ZnHgCdTe3 (Cm)
functional: DFT (r2SCAN)
harmonic mean of the directional hole effective masses: 0.145 m_0

ordered Mg0.8Zn0.2Se (I-4m2)
functional: PBEsol+U
harmonic mean of the directional hole effective masses: 0.486 m_0

InSc4YN6 (P3m1)
functional: DFT (r2SCAN)
harmonic mean of the directional hole effective masses: 0.413 m_0

ordered In0.8Al0.2P (Imm2)
functional: DFT (PBEsol)
harmonic mean of the directional hole effective masses: 0.186 m_0
Hill shear modulus: 34.57 GPa
E_Hill: 89.13 GPa
Poisson's ratio (Voigt–Reuss–Hill average): 0.289
Vickers hardness predicted by an empirical model: 5.220 GPa

Zn3BeS4 (P-43m)
functional: r²SCAN+D3(BJ)-ATM
harmonic mean of the directional hole effective masses: 0.480 m_0

SrP2O6 (P-31m)
functional: SCAN+rVV10
remark: doubtful
harmonic mean of the directional hole effective masses: 5.888 m_0

HfMg6O8 (Fm-3m)
functional: WC
harmonic mean of the directional hole effective masses: 1.859 m_0

Lu3ScSe3O4 (Amm2)
functional: r²SCAN+D3(BJ)-ATM
remark: doubtful: the k-mesh, or the interpolation on it, may be too coarse
harmonic mean of the directional hole effective masses: 0.100 m_0

InPOS3 (P1)
functional: DFT (LDA)
remark: doubtful
harmonic mean of the directional hole effective masses: 1.106 m_0

AuNaRb2O (P4/mmm)
functional: DFT (PBEsol)
remark: doubtful
harmonic mean of the directional hole effective masses: 1.319 m_0

AlKS2 (R-3m)
functional: DFT (PBEsol)
harmonic mean of the directional hole effective masses: 0.738 m_0
Hill shear modulus: 35.65 GPa
E_Hill: 89.12 GPa
C11: 112.6 GPa
C12: 40.70 GPa

V2HfSrO8 (C2/m)
functional: rSCAN
harmonic mean of the directional hole effective masses: 2.197 m_0

Pb4SrSe5 (Immm)
functional: DFT (LDA)
harmonic mean of the directional hole effective masses: 0.157 m_0

MgZnSe2 (Cm)
functional: WC
harmonic mean of the directional hole effective masses: 0.351 m_0

Cs2Be2Br5Cl (Cm)
functional: PBEsol+D3(BJ)
harmonic mean of the directional hole effective masses: 1.820 m_0

LiYRhP (F-43m)
functional: DFT (r2SCAN)
harmonic mean of the directional hole effective masses: 0.251 m_0

CdBe3STe3 (R3m)
functional: MS0
harmonic mean of the directional hole effective masses: 0.345 m_0

InAuTeSe (P1)
functional: DFT (PBEsol)
harmonic mean of the directional hole effective masses: 0.718 m_0
Hill shear modulus: 10.76 GPa
E_Hill: 28.31 GPa
frequency of the highest optical mode at Γ in the computed cell: 218.2 cm⁻¹
mixing enthalpy with respect to P1 AuInTe2 and P1 AuInSe2: 8.168 meV/atom
Poisson's ratio (Voigt–Reuss–Hill average): 0.315

LaRbSe2 (P-3m1)
functional: DFT (PBEsol)
harmonic mean of the directional hole effective masses: 0.619 m_0
Hill shear modulus: 16.95 GPa
E_Hill: 43.40 GPa
C11: 61.37 GPa
C12: 24.75 GPa

ScGa3O6 (R-3)
functional: DFT (r2SCAN)
harmonic mean of the directional hole effective masses: 1.854 m_0

V2InYO8 (I-4)
functional: DFT (r2SCAN)
harmonic mean of the directional hole effective masses: 2.385 m_0

RhZrLiGe (F-43m)
functional: DFT (PBEsol)
remark: doubtful: two programs disagree under PBEsol
harmonic mean of the directional hole effective masses: 0.918 m_0

In2AsPSe6Te2 (P1)
functional: vdW-DF-cx
harmonic mean of the directional hole effective masses: 0.217 m_0

Rb2I2Br3Cl (R3m)
functional: SG4
harmonic mean of the directional hole effective masses: 1.359 m_0
Hill shear modulus: 3.26 GPa
E_Hill: 8.58 GPa
frequency of the highest optical mode at Γ in the computed cell: 236.6 cm⁻¹
mixing enthalpy with respect to R-3m RbIBr2 and R-3m RbICl2: 2.163 meV/atom
Poisson's ratio (Voigt–Reuss–Hill average): 0.316